* ZrTiN2 in No. 166, +1.6% biaxial strain in the (0001) plane, other dimensions held: DFT-PBEsol density of states within about 0.2 eV of the Fermi level 0.403 states/eV per atom, energy relative to the unstrained cell 10.09 meV/atom, mean in-plane stress, positive in tension 9.351 GPa